DFT results

formula  space group  case  functional  remark  result
monoclinic In₇NiSe₈  Cm  dopants on mutually distant sites  HSE06  -  calculated HOMO-LUMO gap 0.110 eV; total spin moment m_s of the cell 2 μ_B; maximum site-projected spin moment 1.125 μ_B
trigonal MnCr₂O₈  P3̄  -  PBEsol+DMFT  -  largest persistent d-electron local moment in the paramagnet 2.825 μ_B; max. instantaneous d moment 3.054 μ_B
monoclinic Al₅Ga₃As₆Sb₂  Cm  -  HSE06  -  average bond length from Ga to its 4 closest atoms 2.505 Å; average bond length from Al to its 4 closest atoms 2.517 Å
tetragonal NbAu₃  P4/mmm  substitutional Zn impurity at the Au site (Zn_Au) (next to 8 Au and 4 Nb), 1 out of 24  r2SCAN  -  density of states within about 0.4 eV of the Fermi energy 0.517 states/eV per atom
trigonal LaPtSbO₆  P312  neutral Pt vacancy defect (Vac_Pt), 54-atom supercell, elemental reference states  r2SCAN  -  E_form 6.94 eV
cubic CaYAgAl  F4̄3m  neutral Ag vacancy defect (Vac_Ag), 32-atom supercell, elemental reference states  PET-OMAD-S (machine-learned potential)  -  E_form 1.03 eV
triclinic AgGaBr₂I₂  P1  neutral Ga-on-Ag antisite (Ga_Ag), 30-atom supercell, elemental reference states  LDA  doubtful: it includes the strain energy of another functional's geometry  E_form -0.35 eV
tetragonal Ti₃Te₂  I4/mmm  two-dimensional crystal, 1-layer  HSE06+D3(BJ)  -  calculated bandgap energy 0.00 eV
trigonal HfSnS₂Te₂  P3m1  substitutional Cl impurity at the Te site (Cl_Te) (site 4 of 4), 1 out of 12  r2SCAN+D3(BJ)  -  a-axis lattice constant 3.810 Å; c 25.51 Å; mean distance between the dopant and its 3 nearest neighbours 2.669 Å; change in average atomic volume -0.715 %
monoclinic Ir₂RhAl₄  P2/m  -  r2SCAN  -  average volume per atom 14.7 Å^3/atom
Ti2WMoS8  Pmm2  neutral Mo-on-Ti antisite (site 1 of 2), 24-atom cell, from the pure elements  r2SCAN-L  doubtful: it includes the strain energy of another functional's geometry  E_form 0.75 eV
tetragonal PtNiCu₂  I4/mmm  substitutional Mn impurity at the Ni site (Mn_Ni), 1 out of 8  PET-OMat-S (machine-learned potential)  -  substitution energy E_sub -0.57 eV
TiMo2  P-3m1  -  EAM (force field)  -  min. optical phonon freq. at Γ (imag. as negative) 149.8 cm-1
tetragonal HfPd₂Ag  P4/mmm  neutral H interstitial defect (Hᵢ), 32-atom supercell, elemental reference states  r2SCAN  doubtful  E_form 0.33 eV
(010) monoclinic Sc₂GaAlN₄ surface  C2/m  6.1 Å thick layer  PBEsol  -  valence band maximum below the vacuum level 4.02 eV
(112̄0) hexagonal LaZnAsN surface  P6₃mc  6.0 Å thick layer  r2SCAN  -  average nearest-neighbor distance 2.119 Å; film thickness t from the outermost nuclear positions 4.201 Å; minimum atomic pair distance r_min 1.870 Å
rhombohedral Y₂Rh₃Au  R3̄m  substitutional Cd impurity at the Au site (Cd_Au), 1 out of 4  HISS  -  density of states within about 0.4 eV of the Fermi energy 0.575 states/eV per atom
Sb4Te2Se  C2/m  Cl substituting for Te (site 1 of 2), 1 in 12  r2SCAN+D3(BJ)  -  a-axis lattice constant 7.359 Å; cell length b 4.265 Å; c 27.65 Å; mean distance between the dopant and its 3 nearest neighbours 2.986 Å; change in average atomic volume -0.117 %
chromium gallium carbide MAX phase  -  substitutional Pd impurity at the Ga site (Pd_Ga), 1 out of 8  r2SCAN  -  density of states within about 0.4 eV of the Fermi energy 0.826 states/eV per atom
orthorhombic Fe₂Ni₃Pt₄  Fmm2  -  r2SCAN  -  magnetization M 1.14 μB/atom
BaY2O2  I4/mmm  (100) surface, 7.9 Å film  LDA  -  WF 1.48 eV
monoclinic BaGeAs₂O₈  C2/m  neutral Ge-on-As antisite (Ge_As), 36-atom supercell  DD-r2SCANH  doubtful  calculated largest energy gap near the Fermi level 4.490 eV
La2Pt3Zn4In  P-4m2  neutral Zn-on-Pt antisite (8-fold site), 30-atom cell  r2SCAN+D3(BJ)-ATM  -  density of states within about 0.4 eV of the Fermi energy 0.521 states/eV per atom
(110) cubic GdPd₂In surface  Fm3̄m  4.8 Å thick layer  r2SCAN  doubtful: it includes the strain energy of another functional's geometry  surface energy σ 0.89 J/m²